Calculated properties

Formula & Space group & System & Functional & Remark & Result \\
\hline
strontium-doped wurtzite ZnO (25% of cation sites) & - & 0 GPa, Zn36Sr12O48 quasirandom supercell, single configuration & GGA-PBEsol & not checked against measurements & open-circuit longitudinal sound velocity along the c axis 5.40 km/s \\
Sn(NMe2)4 adsorbed on bare CoSi2(111), ending in a Si-Co-Si trilayer & - & coverage 0.91 × 10¹⁴ cm⁻², molecular state & rev-vdW-DF2 & partly dissociated, with a bond stretched by over 18%; at best metastable, as a reacted form is lower in r2SCAN+rVV10 & shortest Sn-Co bond length between adsorbate and surface 2.62 angstrom \\
fluorinated (-111) surface of monoclinic HfO2 with 18.3 fluorine atoms per square nanometer & - & one impact of a neutral 25 eV Ar atom, incident along the normal, aimed at a point 0.1 Å from the highest Hf atom, on a line that passes 0.54 Å from F 1.8 Å above the top and 0.10 Å from Hf at the top, slab at 0 K & r2SCAN meta-GGA & not checked against measurements; one trajectory, not a mean & reaction energy for initial slab + free projectile → relaxed slab + outgoing species at rest 1.23 eV \\
Cu solute at the (10-13)[1-210] STGB in hcp Ru & - & taking the place of ruthenium atoms, 2.25 solute atoms per square nanometre & LAK + Landauer transport & the same calculation in r2SCAN missed its lab check on pure metals' clean boundaries; may not be converged & Δγ_GB (specific resistance change from the clean GB) 0.097 fΩ m²; AR 0.416 fΩ m²; electron reflection coefficient R (mean) 42.3 %; area-normalized Landauer conductance 1.018 ×10¹⁵ S/m² \\
gas-phase reaction ZnH(hmds) → Zn + SiMe3(NHSiMe3) & - & hmds: bis(trimethylsilyl)amido & transition-state theory on PBE0-D3(BJ) & not checked against measurements & log10 of the high-pressure-limit unimolecular rate constant k∞ in s⁻¹ at 200 °C -17.2; log10 of the high-pressure-limit unimolecular rate constant k∞ in s⁻¹ at 300 °C -11.8; log10 of the high-pressure-limit unimolecular rate constant k∞ in s⁻¹ at 400 °C -8.0 \\
the reaction Cu(dmap)* → Cu* + dmap* on Cu(111) & - & dmap: 1-dimethylamino-2-propoxide & optB88-vdW//rev-vdW-DF2 & the same calculation in rev-vdW-DF2 missed its lab check & activation energy (E_a) relative to the adsorbed reactant state 0.57 eV \\
the reaction NbBr5(g) + Si2Cl6(g) + 11/2 H2(g) → NbSi2(s) + 5 HBr(g) + 6 HCl(g) & - & - & r²SCAN+rVV10//rev-vdW-DF2 & this method missed its lab check, putting depositions too far uphill & reaction energy (electronic) 6.77 eV; Gibbs reaction energy at 200 °C, all gases at 1 bar each 4.18 eV; Gibbs reaction energy at 300 °C, all gases at 1 bar each 3.65 eV; Gibbs reaction energy at 400 °C, all gases at 1 bar each 3.14 eV \\
gas-phase reaction Ag(allyl) → Ag + allyl & - & - & a collision-limit estimate on PBE0-D3(BJ) & not checked against measurements & log10(k∞,max/s⁻¹) at 200 °C 3.0; log10(k∞,max/s⁻¹) at 300 °C 5.2; log10(k∞,max/s⁻¹) at 400 °C 6.7 \\
the reaction SiClN(CH3)2* → N(CH3)2* + SiCl* on Ru/Si-terminated CsCl-type RuSi(110) & - & - & RPBE//rev-vdW-DF2 & - & activation energy (E_a) relative to the adsorbed reactant state 1.02 eV \\
CHC/ScSi(010) adlayer (Sc/Si-terminated substrate, cell axes c < a < b) & - & periodic surface cell of 1.16 square nanometres & rev-vdW-DF2 & not checked against measurements & mean energy of formation per adsorbate from CH4(g) and H2(g) at 0.9 per nm² 2.98 eV; mean energy of formation per adsorbate from CH4(g) and H2(g) at 1.7 per nm² 2.92 eV; mean energy of formation per adsorbate from CH4(g) and H2(g) at 2.6 per nm² 3.09 eV; mean energy of formation per adsorbate from CH4(g) and H2(g) at 4.3 per nm² 3.26 eV; mean energy of formation per adsorbate from CH4(g) and H2(g) at 5.2 per nm² 3.31 eV; mean energy of formation per adsorbate from CH4(g) and H2(g) at 6.0 per nm² 3.35 eV \\
3C-silicon carbide & #216 & I_C, q = +3, without phonon-carrier scattering & r²SCAN + T-matrix and Boltzmann transport & this method missed its lab check on dopants that give free carriers; the defect's scattering is probably a little low; may not be converged in the phonon mesh; rough, as it's largely extrapolated to long waves & phonon thermal conductivity at 300 K and a defect density of 1 × 10²¹ cm⁻³ 54.3 W/(m·K) \\
F on O's site in amorphous In-Ga-Zn oxide (In:Ga:Zn = 1:3:6) & - & at an O site originally bonded to Ga at 1.82 Å, Zn at 1.87 Å, Zn at 1.94 Å, Fermi level at the conduction band minimum, against ½F2 and ½O2 & HISS & a learned potential made the glass; not checked against measurements; one site in one model & defect formation energy, q = +1 -0.09 eV; defect formation energy, q = -1 0.69 eV \\
interstitial H in a stack of amorphous HfO2 and amorphous SiO2 between TiN(001) electrodes with 1.7 more O per nm² & - & 2.3 Å from the electrode's outer plane at interface 2 (with the amorphous SiO2), 8.6×10¹³ per cm² & HSE06 hybrid DFT & one site in one model & change in the electrode's Bader electron count caused by the defect 0.46; Bader effective charge of the H atom (negative = electrons gained) 0.66 e \\
LuCuSn & P63mc & r2SCAN structure & PBEsol + Boltzmann transport with a constant mean free path & the same calculation in r2SCAN missed its lab check; the mean Hall coefficient's sign depends on the scattering that is assumed; so anisotropic that a polycrystal's value can lie far from the mean & ordinary R_H (B ∥ a, B → 0, 295 K) -14.2 ×10⁻¹⁰ m³/C; 295 K low-field ordinary Hall coefficient (B along c, electrons negative, holes positive) -0.635 ×10⁻¹⁰ m³/C; direction-averaged ordinary low-field Hall coefficient R_H at 295 K (negative for electrons) -9.66 ×10⁻¹⁰ m³/C \\
low-density a-InGaZnO4 model with ρ = 5.53 g·cm⁻³ & - & Zn atom (neighbours O at 1.93, 1.99 and 2.04 Å; H at 1.76 Å; nearest metal Zn at 3.02 Å; 1.76 Å from the defect) at an O vacancy holding two H (charge +2; as one H on metal and a hydroxyl; the missing O was bonded to 1 In, 1 Ga and 1 Zn; nearest metals Zn at 1.9 Å, In at 2.1 Å, Ga at 2.7 Å, Zn at 3.4 Å and Zn at 3.4 Å) & HSE06 on r²SCAN geometries & such values missed their lab check; a learned potential made the glass & ⁶⁷Zn NQCC (C_Q) -20.3 MHz; asymmetry parameter of the nuclear quadrupole interaction 0.42 \\
amorphous multicomponent oxide with In, Ga and Zn cations in a mole ratio of 1:1:2 & - & O atom (bonded to 1 In, 2 Ga and 1 Zn; to 2 Ga and 1 Zn without the defect; 3.04 Å from the defect) at an O vacancy (charge 0; the missing O was bonded to 2 In and 2 Zn; nearest metals Zn at 1.7 Å, In at 2.2 Å, In at 2.6 Å, Zn at 3.0 Å and Ga at 3.1 Å) & HSE06 on r²SCAN geometries & such values missed their lab check; a learned potential made the glass & ¹⁷O NMR quadrupolar coupling parameter C_Q 3.66 MHz \\
dissociative (e,2e) reaction of gas-phase ZrCl2Br leading to neutral ZrCl2 and the Br⁺ ion & - & - & CCSD(T)//ωB97X-D3(BJ) & not checked against measurements & reaction threshold energy from thermochemistry at 0 K 16.28 eV \\
the gas-phase dissociation P(NMe2)3⁺ → P(NMe2)2⁺ + NMe2 & - & - & ωB97M-V//ωB97X-D3(BJ) & not checked against measurements & dissociation energy (T = 0 K) 1.60 eV \\
SiCl4 adsorbed on AlN(0001), with NH2 on three in four of the top Al atoms and NH3 on the rest & - & coverage 1.00 per nm², reacted: split into SiNH2Cl3 (with NH2 from the surface, unbound) and Cl (on Al), 1 Si-Cl bond opened & HSE06-D3//r²SCAN+rVV10 & not checked against measurements; the slab has an unscreened polarization field; other products may be lower & energy of reactive adsorption from the gas phase, negative for exothermic adsorption -1.50 eV \\
gaseous Mo(CO)(CNMe) & - & name: carbonyl(methyl isocyanide)molybdenum & ωB97M-V//ωB97X-D3(BJ) & not checked against measurements; unsure, as CCSD(T) disagrees; a ground state's spin is unsure & adiabatic EA 0.90 eV \\
amorphous multicomponent oxide with In, Ga and Zn cations in a mole ratio of 10:1:1 & - & Ga atom (bonded to 5 O; 2.77 Å from the defect) at interstitial H (charge -1; as H on metal; nearest metals In at 1.9 Å, In at 2.0 Å, Ga at 2.8 Å, Ga at 3.0 Å and In at 3.1 Å) & HSE06 on r²SCAN geometries & such values missed their lab check; a learned potential made the glass; usually not the lowest form at this charge & gallium-71 quadrupolar coupling C_Q 19.8 MHz \\
gas-phase dissociative electron attachment e⁻ + InMe(nBu) → In(nBu) + CH3⁻ & - & - & ωB97M-V//ωB97X-D3(BJ) & not checked against measurements & reaction threshold energy from thermochemistry at 0 K 1.13 eV \\
the reaction Al(CH3)F* → AlF* + CH3* on Mo(321) & - & - & harmonic transition-state theory on optB88-vdW//rev-vdW-DF2 & the same calculation in rev-vdW-DF2 missed its lab check on barriers & log10(k_f/s⁻¹) at 200 °C 12.0; log10(k_f/s⁻¹) at 300 °C 12.1; log10(k_f/s⁻¹) at 400 °C 12.2; log10 of the reverse rate constant in s⁻¹ at 300 °C, per site at unit coverages 6.8 \\
vacancy-compensated Sc-doped Pca2₁ HfO2, Sc on 6.25% of cation sites and vacancies on 1.56% of O sites & - & unstressed, a single quasi-random Hf30Sc2O63 supercell, uniform P reversal in which polar and spacer layers trade places & r²SCAN+rVV10 & not checked against measurements & energy of the switched state relative to the initial state, with the dopant sites unchanged 12.2 meV per formula unit; switched charge density along c divided by two (P_s) 50.7 μC/cm² \\
zinc oxide & #186 & threading screw dislocation (TSD), b = [0001], u = [0001], lowest-energy core of those found, periodic array of dipoles, d_core–core = 19 Å & r2SCAN meta-GGA & not checked against measurements; the double 6 ring is named only for its starting structure & most acute bond angle at the dislocation core 79 °; maximum bond angle at the dislocation core 162 °; lower bound of the signed atomic volume change (Voronoi, vs. bulk) at the core -9.1 %; maximum change in atomic Voronoi volume relative to bulk at the dislocation core 17.6 % \\
free-standing 2H-MoTe2 monolayer with Sn at the Mo site & - & - & r²SCAN+rVV10+SOC & such values missed their lab check & (2-/-) defect level above the top of the valence band 1.28 eV; (2-/-) defect level below the bottom of the conduction band -0.25 eV; ε(-1/-2) vs. vacuum -3.66 eV \\
Y & P63/mmc & slip by 1/3[2-1-10] on (0001) & r2SCAN meta-GGA & not checked against measurements & unstable stacking energy, atoms relaxed laterally as well as along the fault normal 198 mJ/m²; position of the unstable stacking fault as a fraction of the slip vector (normal and lateral relaxation) 0.29 \\
Ti on In's site with added H near the interface of amorphous Al2O3 on bixbyite In2O3(001) & - & 3.7 Å into the bixbyite In2O3 from interface 1 & HSE06 hybrid DFT & one site in one model; not checked against measurements & binding energy (positive if bound) relative to interstitial H 7.3 Å into the bixbyite In2O3 (Fermi level at the VBM of bixbyite In2O3) -0.41 eV; binding energy (positive if bound) relative to interstitial H 7.3 Å into the bixbyite In2O3 (Fermi level at mid-gap of bixbyite In2O3) -0.41 eV; binding energy (positive if bound) relative to interstitial H 7.3 Å into the bixbyite In2O3 (Fermi level at the CBM of bixbyite In2O3) -0.41 eV \\
a-SiO2-coated a-InGaZnO4 & - & added F atom (bonded to 1 Ga at 1.90 Å and 1 In at 2.19 Å with an angle of 115°; 1.3 Å into the amorphous InGaZnO4 from the interface) at an O vacancy with added F (charge +1; 1.3 Å into the amorphous InGaZnO4 from the interface) in a stack & PBEsol ΔSCF on HSE06 geometries & atoms' shifts narrowly missed their lab check; one small model of the interface; includes a wider rearrangement of the stack & energy of the F 1s core level below the valence band maximum (VBM) of amorphous InGaZnO4, calibrated to a single measured line 683.81 eV \\
layer of adsorbed SiCl on Si/Ti-terminated C54-phase TiSi2(131) (lattice parameters a < b < c) & - & periodic surface cell of 1.11 square nanometres & RPBE//rev-vdW-DF2 & not checked against measurements; at best metastable in rev-vdW-DF2 & adlayer formation energy per adsorbate at 0.9 nm⁻², from SiH4(g), HCl(g) and H2(g) -1.36 eV; adlayer formation energy per adsorbate at 10.9 nm⁻², from SiH4(g), HCl(g) and H2(g) -0.33 eV \\
antipolar orthorhombic (Pbca) Hf0.5Zr0.5O2 with Ce on 6.25% of the cation sites & - & clamped to the polar phase's (111) plane at +1% biaxial strain, in its own lowest orientation, one quasi-random Hf15Zr15Ce2O64 cell & GGA-PBEsol & not checked against measurements & total energy difference with respect to the Pca2_1 ferroelectric film -7.7 meV per formula unit \\
amorphous multicomponent oxide with In, Ga and Zn cations in a mole ratio of 1:2:1 & - & O atom (bonded to 2 In and 2 Ga; to 2 In and 1 Ga without the defect; 3.05 Å from the defect) at an O vacancy holding two H (charge +2; as one H on metal and a hydroxyl; the missing O was bonded to 2 In, 1 Ga and 1 Zn; nearest metals Zn at 2.0 Å, Ga at 2.1 Å, In at 2.5 Å, In at 2.9 Å and Ga at 3.2 Å) & LAK on r²SCAN geometries & such values missed their lab check; a learned potential made the glass & ¹⁷O NMR quadrupolar coupling parameter C_Q -3.25 MHz \\